First-principles data

Task: estimate the ωB97M-V//ωB97X-D3(BJ) result for gaseous PdCpH (name: (cyclopentadienyl)hydridopalladium) (remark: not checked against measurements; spin-contaminated; lacks the spin-orbit correction).
Answer: anion VDE 2.27 eV

Q: What does B2GP-PLYP-D3(BJ)//ωB97X-D3(BJ) give for gaseous PdF(acac) (name: (acetylacetonato)fluoropalladium) (remark: not checked against measurements; spin-contaminated)?
A: The anion VDE is 3.29 eV.

Task: estimate the r2SCAN-D4//ωB97X-D3(BJ) result for gaseous Cu(acac)(thf) (name: (acetylacetonato)(tetrahydrofuran)copper) (remark: not checked against measurements; the ion is at best metastable).
Answer: vertical photodetachment energy of the anion (loosely associated fragments) 1.36 eV

Task: estimate the B2GP-PLYP-D3(BJ)//ωB97X-D3(BJ) result for gaseous CoCp(NMe3) (name: (cyclopentadienyl)(trimethylamine)cobalt) (remark: not checked against measurements; the ion is at best metastable).
Answer: vertical photodetachment energy of the anion (loosely associated fragments) 0.92 eV

Q: What does ωB97M-V//ωB97X-D3(BJ) give for gaseous AlCl2(iPr-amd) (name: dichloro(N,N'-diisopropylacetamidinato)aluminium) (remark: not checked against measurements; the ion is at best metastable)?
A: The anion VDE is 1.16 eV.

Q: What does CCSD(T)//ωB97X-D3(BJ) give for gaseous Fe(CO)3(OH2) (name: aquatricarbonyliron) (remark: not checked against measurements; a large triples correction; a ground state's spin is unsure; spin-contaminated; an electronic state is unsure)?
A: The vertical photodetachment energy of the anion (loosely associated fragments) is 2.80 eV.

Q: What does ωB97M-V//ωB97X-D3(BJ) give for gaseous CoF(iPr-amd) (name: (N,N'-diisopropylacetamidinato)fluorocobalt) (remark: not checked against measurements; an electronic state is unsure)?
A: The anion VDE is 1.39 eV.

Task: estimate the ωB97M-V//ωB97X-D3(BJ) result for gaseous TaCl2(OH) (name: dichloro(hydroxo)tantalum) (remark: not checked against measurements; spin-contaminated).
Answer: vertical detachment energy of the rearranged anion 1.34 eV

Task: estimate the PBE0-D3(BJ)//ωB97X-D3(BJ) result for gaseous BCl2(NiPr2) (name: dichloro(diisopropylamino)borane) (remark: not checked against measurements; the ion is at best metastable).
Answer: anion VDE 1.53 eV

Task: estimate the B2GP-PLYP-D3(BJ)//ωB97X-D3(BJ) result for gaseous Co(OAc)3 (name: tris(acetato)cobalt) (remark: not checked against measurements; not a one-electron transition, so may not be a spectrum's first strong band).
Answer: anion VDE 4.62 eV

Task: estimate the PBE0-D3(BJ)//ωB97X-D3(BJ) result for gaseous Fe(CO)3(NCMe) (name: (acetonitrile)tricarbonyliron) (remark: not checked against measurements; the double hybrid and the other functionals disagree).
Answer: vertical detachment energy of the rearranged anion 2.42 eV